compound & space group & case & functional & remark & result \\
\hline
cubic Co₇NiSi₁₆ & Fm-3m, no. 225 & F at an interstitial site (Fᵢ) & r²SCAN & - & relaxation volume of one F interstitial 14.7 Å^3; ΔM_tot of the cell on adding one F atom 0.00 μ_B \\
(101)-oriented tetragonal Al₂B₂F₂O₆Sn surface & I4₁/amd, no. 141 & - & r²SCAN & - & ionization potential (IP) 6.9 eV \\
orthorhombic CuPdS₂ & Pmna, no. 53 & - & r2SCAN+rVV10 & - & mean atomic volume 18 Å³/atom \\
B82-AlZr₂ & P6₃/mmc, no. 194 & - & r2SCAN+rVV10 & - & heat of formation -0.4 eV per atom \\
Ca3Ni3(AsO4)4 & P21/c & - & r2SCAN+U & - & mean atomic volume 13 Å³/atom \\
larnite (Ca₂O₄Si) & - & - & an estimate of Eu²⁺'s light (r2SCAN+U ΔSCF and a learned potential's force constants) & - & estimated Eu²⁺ Stokes shift 0.75 eV; estimated spectral width of the luminescence band of divalent europium at 300 K 346 meV \\
pyrochlore Ca₂O₇Ta₂ & - & - & r²SCAN & - & single-particle level of the hole polaron measured from the VBM 1.39 eV; self-trapped hole (STH) binding energy 0.517 eV \\
NaHoO2 & C2/c & - & r2SCAN+rVV10 & 4f moments left out & magnetic moment per atom 0.0 μB/atom \\
orthorhombic B₃Ni₄ & - & P at an interstitial site (Pᵢ) & r²SCAN & with one B atom pushed out of its site, with the framework broken & binding energy of an extra phosphorus atom to the host lattice -2.33 eV \\
(103)-oriented tetragonal PrRh₂Si₂ surface & I4/mmm, no. 139 & - & r²SCAN & - & workfunction 3.9 eV \\
(111)-oriented orthorhombic La₂Rh₄Sb₃ surface & Cmce, no. 64 & slab: large & r²SCAN & - & DFT-r2SCAN adsorption energy of atomic nitrogen -0.62 eV; DFT-r2SCAN adsorption energy of atomic oxygen -1.82 eV; nitrogen adsorption energy minus oxygen adsorption energy with the r2SCAN meta-GGA functional 1.201 eV \\
hexagonal Cu₃Ge & P6₃/mmc, no. 194 & - & r²SCAN & - & bulk elastic modulus 145 GPa \\